Calculated properties

hybrid DFT (HSE06) run on monoclinic ZrO2 (space group P21/c), Cl on O's site next to Mg on Zr's site, charge -2, spin 1/2, on the O site with 3 Zr at a mean 2.09 Å, about C1 symmetry, nucleus: Zr with 7 O at 2.03 to 2.28 Å, 3.98 Å from the atom with the most spin (remark: hardly checked against measurements for such a metal; the orbital term is left out, and may be large; the isotropic part lacks core polarization) finished: anisotropic component (A∥ − A_iso)/2 of the ⁹¹Zr hyperfine tensor = 0.81 MHz